Calculated properties

rhombohedral SrRuO3 (space group R-3c), neutral Ru vacancy defect, 30 atoms/cell | PBEsol+DMFT | max. long-lived d moment (PM state): 2.095 Bohr magnetons | max. instantaneous d moment: 2.483 Bohr magnetons
monoclinic ZrGe2N4 (space group Cc) | SCAN+rVV10 (remark: doubtful: it includes the strain energy of another functional's geometry) | formation energy per atom: -0.68 eV/atom
rhombohedral Ta2O3 (space group R-3) | GGA-PBEsol | cell volume per atom: 13.5 Å^3/atom
monoclinic Ra2CdBi2 (space group C2/c), Zn on the Cd site, site fraction 1/6 | PET-MAD-S 1.6 (machine-learned potential) | ΔE_sub: 0.29 eV
monoclinic Sr2AgGe2 (space group C2/m), (010) surface, 9.3 Å thick layer | GGA-PBEsol | work function: 3.13 eV
RuPdGa2 (space group Fm-3m), neutral Pd-on-Ga antisite, 32-atom cell | r2SCAN+SOC | average DOS within approximately ±0.4 eV of the Fermi level: 0.357 states/eV per atom
Rh4Ni (space group C2/m) | PBEsol+DMFT | max. long-lived d moment (PM state): 0.291 Bohr magnetons | max. instantaneous d moment: 1.312 Bohr magnetons | quasiparticle mass renormalization: 1.437
tetragonal CoPdZn6 (space group P4/mmm), neutral Co vacancy defect, pure-element reservoirs, 32-atom supercell | r²SCAN | formation enthalpy: -0.15 eV
monoclinic Sn2S3Te (space group C2/m), free-standing 2D crystal, 1 ML | r2SCAN+D3(BJ) | formation energy per atom: -0.39 eV/atom
Ti4Nb4Mo4CoCu3 (space group P-43m) | optB88-vdW (remark: doubtful: the smearing may have much effect on the result) | magnetization M: 0.04 μ_B/atom
orthorhombic ScBiO3 (space group Pnma), (100) surface, 8.8 Å thick layer | SOGGA (remark: doubtful: it includes the strain energy of another functional's geometry) | surface energy γ: 0.95 J/m2
rhombohedral Ni2CuAl4 (space group R-3m), (11-20) surface, 8.1 Å thick layer | GGA-PBEsol | average DOS within approximately ±0.2 eV of the Fermi level: 0.465 states/eV per atom
tetragonal zircon BiVO4 | r2SCAN+rVV10 | calculated largest spacing between adjacent energy levels near the Fermi level: 2.796 eV | calculated E_LUMO − E_HOMO: 2.796 eV
Ta4Al5 (space group I4/mmm), (110) surface, 12.5 Å film | r²SCAN | surface energy γ: 2.54 J/m2
rhombohedral LuTlPo2 (space group R-3m) | EV93 | m_h* (harmonic average over directions): 0.163 m_0
CsCl-type ZrCo, neutral Co vacancy defect, 32-atom supercell, Zr-rich conditions | BEEF-vdW (remark: not the ground state; doubtful: it includes the strain energy of another functional's geometry) | formation enthalpy: 0.65 eV
tetragonal Rb3AuI2 (space group I4/mmm) | SOGGA | calculated smallest direct gap: 3.005 eV
V2MoGe6 (space group C222) | GGA-PBEsol | unit cell dimension a: 4.777 Å | cell parameter along the b axis: 8.275 Å | lattice constant c: 6.577 Å | density: 8.093 g/cc | average nearest-neighbour interatomic distance: 2.576 Å | minimum distance between any two atoms: 2.562 Å
c-Zr3N4 (space group I-43d), Gd on the Zr site, site fraction 1/12 | PBEsol+SOC (remark: doubtful) | total magnetic moment per cell: 6.85 Bohr magnetons | highest spin moment of any atom: 6.682 Bohr magnetons | maximum absolute local orbital moment: 0.008 Bohr magnetons
rhombohedral ZrInSeS (space group R3m), Hf on the Zr site, site fraction 1/7 | HSE (remark: doubtful: the cells may differ in a second way, such as a distortion that only some of them made, so their differences needn't come from the stated change) | average DOS within approximately ±0.4 eV of the Fermi level: 0.354 states/eV per atom
tetragonal Sc4TiAs5 (space group I4/m), neutral As vacancy defect (next to 5 Sc and 1 Ti), 40 atoms/cell | r2SCAN+rVV10 | average DOS within approximately ±0.4 eV of the Fermi level: 0.364 states/eV per atom
Pd2Ni (space group I4/mmm), (001) surface, 16.3 Å film | r²SCAN | magnetization M: 0.55 μ_B/atom
tetragonal VO (space group P4/nmm), (100) surface, 12.6 Å thick layer | WC | average DOS within approximately ±0.2 eV of the Fermi level: 0.516 states/eV per atom
tetragonal Zr5C2N3 (space group I4/mmm), (110) surface, 4.6 Å thick layer | GGA-PBEsol | work function: 2.53 eV